DFT results

Calculations on Ge interstitial in hydrogenated amorphous silicon nitride (a-SiN:H, 20 at.% H) (q = +4, EF = Eg/2 above the VBM, average of the lowest-energy sites of all cells) with HSE06 on r2SCAN geometries (remark: not checked against measurements; the glass is a bond-switching model; the guest binds to a flaw of the glass in some cells) yield a solution energy (against a free Ge atom) of 4.29 eV. Calculations on one Ar atom in compacted SiO2 glass (lowest-energy site in one cell, centered 2.99 Å from the nearest atom of the pristine glass, shortest contact Ar–O 3.03 Å) with r2SCAN+rVV10 (remark: not checked against measurements; the glass is a bond-switching model) yield a solution energy (from the free gas, negative if bound) of -0.15 eV and a zero-point correction to the solution energy of 0.02 eV. Calculations on B substituting for Si at the coincidence interface of tetragonal MoSi2(110) with Si-terminated 3C-SiC(111) (interfacial solute density of one atom per 0.71 nm², 4:9 surface cells in coincidence at 0.1°, SiC side strained by -2% and -2.3%) with r²SCAN (remark: this method missed its lab check; an idealized interface, with no sites tried inside the SiC) yield a Rice-Wang change in the work of separation per solute atom (negative if embrittling) (solute on the MoSi2 fracture surface) of 0.15 eV and a change in the work of separation per area (solute on the MoSi2 fracture surface) of 0.03 J/m². With rev-vdW-DF2, we obtain for an ordered monolayer of the carboxylic acid C13H10O2 (R-COOH → RCOO* + ½ H2, R = biphenyl-4-yl) on bare W(110) (3.54 molecules per nm², 1 per cell) (remark: this kind of calculation missed its lab check; such tilts were far too large; a carboxylate has bent over, and binds through its carbon too) a tilt of the tails from the surface normal of 39 degrees. Calculations on the ligand exchange reaction [TiO(H2O)5]²⁺ + H4SiO4 → [Ti(H3SiO4)(OH)(H2O)4]²⁺ + H2O in water (ligand, in any protonation state: silicate) with ωB97M-V/SMD//B3LYP-D4 with 12 explicit outer waters plus a DLPNO-CCSD(T) correction found without them (remark: not checked against measurements, and ωB97M-V/SMD's mean absolute error on binding constants is 1.8 log units) yield a log10 of the equilibrium constant at 25 °C of -5.4. Calculations on the gas-phase reaction AlH(N(CH3)2)2 → AlH(N(CH3)2)(CH3N) + CH3 with a collision-limit estimate on ωB97M-V//PBE0-D3(BJ) with Lindemann falloff (remark: not checked against measurements) yield a log10 of an upper bound on the rate constant in s⁻¹ (300 °C, in 100 Pa of N2) of -13.1. Calculations on the reaction SiCl3OH* → SiCl2OH* + Cl* on Si-terminated Mo3Si(110) with harmonic transition-state theory on optB88-vdW//rev-vdW-DF2 (remark: the same calculation in rev-vdW-DF2 missed its lab check on barriers; DFT didn't follow the whole path) yield a log10 of the forward rate constant in s⁻¹ (200 °C) of 9.0, a log10 of the forward rate constant in s⁻¹ (300 °C) of 9.5, a log10 of the forward rate constant in s⁻¹ (400 °C) of 9.8, a log10 of the backward rate constant in s⁻¹ (300 °C, per site at unit coverages) of 1.9 and a log10 of the reaction probability per collision from the gas (300 °C) of -2.1. With r²SCAN, we obtain for the Ti_i defect in monoclinic Ga2O3 a distance from the Ti atom to its nearest neighbour, O (charge +4) of 1.83 Å, a distance from the Ti atom to its nearest neighbour, O (charge +3) of 1.89 Å and a distance from the Ti atom to its nearest neighbour, O (charge +2) of 1.88 Å. Calculations on the reaction hfac* → CF3C(O)CC(CF3)O* + H* on Al-terminated θ-CuAl2(001) (hfac: hexafluoroacetylacetonate) with harmonic transition-state theory on RPBE//rev-vdW-DF2 (remark: the saddle has no imaginary mode on a rigid slab; the surface itself rearranges; a much lower path may exist) yield a log10 of the backward rate constant in s⁻¹ (300 °C, per site at unit coverages) of 1.7. With transition-state theory on r2SCAN+rVV10, we obtain for the reaction Ru(tmm)(CO)3 → Ru(tmm)(CO)2* + CO* (Ru(tmm)(CO)3 = tricarbonyl(trimethylenemethane)ruthenium) at a full inhibitor layer of butylphosphonic acid (bound by BuPO3H2 → PC4H10O3* + ½ H2; 5.6 per nm²), less one molecule per cell, on pristine (100) surface of TiN (in-plane cell area 1.78 nm², pressure of the gas 10 Pa) (remark: not checked against measurements; from a constrained structure, not a true saddle; the final products' energy is unknown; with estimated vibrations) a log10 of the net rate per site in s⁻¹, ignoring competing reactions (150 °C) of -42.2, a log10 of the net rate per site in s⁻¹, ignoring competing reactions (250 °C) of -34.6 and a log10 of the net rate per site in s⁻¹, ignoring competing reactions (350 °C) of -29.4. Calculations on regular O atom near the a-HfO2/a-InGaZn4O7 interface (3.1 Å into the amorphous HfO2 from interface 2, total charge +1, reaction: O-H → H on another O, sought towards the channel's middle) with HISS + transition-state theory with a kT/h prefactor (remark: one path at one site in one model; not checked against measurements) yield a log10 of the zero-point-corrected forward rate per second (at 125 °C) of 8.1 and a log10 of the zero-point-corrected forward rate per second (at 400 °C) of 10.3. Calculations on an O atom (bonded to 1 In and 2 Ga at 1.78 to 2.11 Å) in amorphous InGaZnO4 (cooled at 270 K/ps) (defect-free, quenched sample 5) with r²SCAN (remark: such values missed their lab check; a learned potential made the glass) yield a quadrupole coupling C_Q of ¹⁷O of 5.30 MHz and a field-gradient asymmetry η of 0.48. Calculations on the Si–N bond-breaking reaction between HF2⁻ and a cluster mimicking silicon nitride (Si(NHSiH3)2(NH2)-NHSiH3) under aqueous conditions (extra explicit waters: 3, etchant: 1 M, mechanism: associative) with B3LYP-D4/C-PCM (remark: this method missed its lab check; probably overstates the barrier, as another protonated group would leave first; ωB97M-V's Si-N barriers are far below those from measured etch rates) yield a Gibbs energy rise at 25 °C (between the two points that set ωB97M-V's barrier) of 63.3 kJ/mol. Calculations on the reaction Si-O + H2 → Si-H + H-O of one molecule with one Si-O bond in amorphous SiO2 with one OH group to six Si (modelled as Si36O75H6) (at one 1.64 Å bond picked for a low transition state, with the attacked Si bonded to 4 O, and the leaving O to 2 Si at an angle of 120° to the bond) with transition-state theory on r2SCAN+rVV10 (remark: not checked against measurements; the glass is a bond-switching model; no tunnelling or back reaction) yield a log10 of the prefactor in s⁻¹ (including the zero-point term, 900 °C) of 10.1. Calculations on interstitial Ga in zinc-blende GaP [F-43m] (charge 0, spin 1/2, about Cs symmetry, nucleus: Ga with 3 P at 2.30 to 2.43 Å and 1 Ga at 2.67 Å, part of the defect and with the most spin) with r2SCAN on HSE06 geometries (remark: this charge is never the stable one; the state is in doubt) yield a net spin on the atom (in its Voronoi cell) of 0.350 electrons. With ωB97M-V//r2SCAN+rVV10, we obtain for NH3 on clean β-Si3N4(10-10) (molecular adsorption, coverage 0.76 nm⁻²) (remark: not checked against measurements) an adsorption energy (negative if bound) of -2.18 eV. Calculations on a Zn atom (bonded to 4 O at 1.89 to 2.08 Å) in amorphous indium gallium zinc oxide with an atomic ratio of In:Ga:Zn = 1:1:4 (pristine, quenched model 4) with r²SCAN (remark: such values missed their lab check; a learned potential made the glass) yield a quadrupole coupling C_Q of ⁶⁷Zn of -21.4 MHz and a field-gradient asymmetry η of 0.63. With optB88-vdW on rev-vdW-DF2 geometries, we obtain for an ordered monolayer of the alkene C4H8 (Si-H* + R-CH=CH2 → Si-CH2CH2R*, R = ethyl) on Si(111):H (1 H per topmost Si) (remark: this kind of calculation missed its lab check) a packing density with the lowest energy per molecule (out of 3.13, 3.91 and 5.21) of 3.91 molecules/nm². With r2SCAN molecular dynamics, we obtain for one impact of a neutral 25 eV Ar atom on bare (110) face of Mo (incident perpendicular to a 0 K slab, targeted 0.1 Å from the middle of the widest opening between the top atoms, undeflected path passing 1.56 Å from one top Mo atom and 1.72 Å from another, depths positive below and negative above the uppermost host atom) (remark: one trajectory, not a mean) a gain in potential energy (at 489.8 fs) of 7.79 eV. With rev-vdW-DF2//r2SCAN+rVV10, we obtain for the reaction BH3(g) → BH2* + H* (dissociative adsorption; BH2 goes to the Si atom and H to the Ge atom) at the two atoms of one dimer (bare Si and bare Ge) on clean, fully strained Si0.5Ge0.5(001)-2×1, lattice-matched in plane to Si (strain −2.0%) (A = 2.36 nm² per surface cell) (remark: not checked against measurements; one random arrangement of the alloy) an adsorption energy before reaction (negative if bound) of -1.55 eV and a reaction energy (from the separated reactants to the product) of -1.51 eV. With a collision-limit estimate on r2SCAN-D4//PBE0-D3(BJ), we obtain for the gas-phase reaction OsO2 → OsO + O (remark: not checked against measurements; spin-orbit coupling is treated only roughly; a ground state's spin is unsure) a log10 of an upper bound on the high-pressure rate constant in s⁻¹ (200 °C) of -54.7, a log10 of an upper bound on the high-pressure rate constant in s⁻¹ (300 °C) of -42.3 and a log10 of an upper bound on the high-pressure rate constant in s⁻¹ (400 °C) of -33.6. Calculations on a rutile TiO2 supercell (8 formula units) containing 1 oxygen vacancy and 2 Sc substituting for Ti (pseudomorphic (110) film on MoO2, lowest-energy arrangement identified, monoclinic Cm, parent rutile axes, a ≤ b) with PBEsol on r2SCAN+rVV10 geometries (remark: not checked against measurements; for one orientation of the dopants) yield a mean Born effective charge of Ti along a of 4.88 e, a mean Born effective charge of Ti along b of 4.76 e, a mean Born effective charge of Ti along c of 5.91 e, a mean Born effective charge of Sc along a of 3.71 e, a mean Born effective charge of Sc along b of 3.67 e and a mean Born effective charge of Sc along c of 4.71 e. Calculations on O trapped at a vacancy of Ni in NiAl [Pm-3m] (O next to 4 Al and 1 Ni) with r²SCAN (remark: not checked against measurements) yield a binding energy of interstitial O to the vacancy (positive if they attract, without zero-point energy) of 1.52 eV and a binding energy of interstitial O to the vacancy (positive if they attract, with zero-point energy) of 1.54 eV. Calculations on the reaction [CH3S]* + Ru(tmm)(CO)3 → [CH3S]Ru(tmm)(CO)2* + CO (Ru(tmm)(CO)3 = tricarbonyl(trimethylenemethane)ruthenium) at a full inhibitor layer of methanethiol (bound by MeSH → CH3S* + ½ H2; 6.1 per nm²) on bare Cu(111) slab (A = 1.48 nm² per cell) with r2SCAN+rVV10 (remark: not checked against measurements; an unconfirmed saddle) yield a transition-state energy (relative to the separated reactants) of 1.51 eV and an activation barrier (from the adsorbed state) of 2.01 eV. With r2SCAN + SOC, we obtain for GaHf2Sb3 [P-4m2, no. 115] (at the r2SCAN equilibrium geometry) a ballistic conductance per area (across the (001) plane) of 0.177 ×10¹⁵ S/m², a ballistic conductance per area (across the (100) plane) of 0.449 ×10¹⁵ S/m², a ballistic conductance per area (across the (110) plane) of 0.397 ×10¹⁵ S/m², a ballistic conductance per area (across the (101) plane) of 0.415 ×10¹⁵ S/m² and a ballistic conductance per area (across the (111) plane) of 0.385 ×10¹⁵ S/m². Calculations on the reaction HfCl4 → HfCl3* + Cl* at a full inhibitor layer of hexanethiol (bound by HexSH → C6H13S* + ½ H2; 5.7 per nm²), less one molecule per cell, on bare Ru(0001) slab (A = 1.57 nm² per cell) with r2SCAN+rVV10 (remark: the inhibitors move aside, over an unknown barrier) yield a Bader charge of the reacting Hf atom at the transition state of 2.16 e and a Bader charge of the reacting Cl atom at the transition state of -0.54 e. Calculations on the etch step (*C)3Si(OH) + HF(g) → (*C)3SiF + H2O(g) (HF replacing OH) on OH-terminated 4H-SiC(0001) (one OH per surface Si atom) (simulation cell of 0.98 nm²) with HSE06-D3(BJ)//r2SCAN+rVV10 with a ωB97M-V cluster correction (remark: r2SCAN+rVV10 missed its lab check on barriers; on the hexagonally stacked one of this polytype's two terraces) yield an activation barrier (from the adsorbed state) of 1.58 eV, a transition-state energy (relative to the separated reactants) of 1.14 eV and a reverse barrier (from the adsorbed products) of 1.72 eV. With PBE0-D3(BJ), we obtain for gaseous [Mg(OSiMe3)2]2 a shortest Mg-O distance (centre to ligand) of 1.796 Å, a longest Mg-O distance (centre to ligand) of 1.943 Å, an intrinsic atomic orbital charge on the central Mg of 1.69 e, a Bader charge on the central Mg of 1.75 e and a distance between the two central atoms of 2.803 Å. With transition-state theory on r2SCAN+rVV10, we obtain for the reaction Si-O + NH3 → Si-NH2 + H-O of one molecule with one Si-O bond in glassy Si2N2O (a single typical 1.61 Å bond between the attacked Si (bound to 3 O, 1 N) and the leaving O (bound to 2 Si, bond angle 122°)) (remark: not checked against measurements; a learned potential made the glass; other bonds change too; includes the molecule's move from another atom, where it may react more easily; the attacked bond doesn't fully break; no tunnelling or back reaction) a log10 of the prefactor in s⁻¹ (including the zero-point term, 25 °C) of 15.2, a log10 of the rate constant in s⁻¹ (once the molecule is beside the bond, 400 °C) of -6.7, a log10 of the prefactor in s⁻¹ (including the zero-point term, 400 °C) of 14.2, a log10 of the rate constant in s⁻¹ (once the molecule is beside the bond, 900 °C) of 1.9 and a log10 of the prefactor in s⁻¹ (including the zero-point term, 900 °C) of 13.9. Calculations on an O atom (bonded to 1 In and 2 Ga; 1.72 Å from the defect) at an O vacancy (charge +2; the missing O was bonded to 1 In and 2 Ga; nearest metals Ga at 1.9 Å, In at 2.5 Å, Ga at 2.7 Å, In at 3.4 Å and Ga at 3.5 Å) in amorphous In-Ga mixed oxide with a molar In-to-Ga ratio of 1:1 with r²SCAN (remark: such values missed their lab check; a learned potential made the glass; includes a lasting rearrangement of the glass) yield a quadrupole coupling C_Q of ¹⁷O of 5.30 MHz and a field-gradient asymmetry η of 0.47. With HSE, we obtain for the Zn_i defect in ordered Ge0.25Si0.75 [P-4m2, no. 115] (chemically ordered alloy) (remark: a charge may not be stable; a lower state may be missing; this method missed its lab check) a transition level above valence band (+2/+1) of 0.22 eV and a transition level below conduction band (+2/+1) of 0.70 eV. With r²SCAN, we obtain for a Ge dangling bond (backed by two Si and one Ge) with added H near the interface of SiO2 on relaxed Si0.5Ge0.5(001) (1.4 Å deep in Si0.5Ge0.5, measured from interface 1) (remark: one site in one model; a lower structure may be missing; the same calculation in HSE06 missed its lab check) a binding energy (positive if bound) relative to a free H atom (charge 0 before and after) of 3.09 eV, a binding energy (positive if bound) relative to a free H atom (Fermi level at the VBM of Si0.5Ge0.5) of 3.09 eV, a binding energy (positive if bound) relative to a free H atom (Fermi level at mid-gap of Si0.5Ge0.5) of 3.09 eV and a binding energy (positive if bound) relative to a free H atom (Fermi level at the CBM of Si0.5Ge0.5) of 2.86 eV.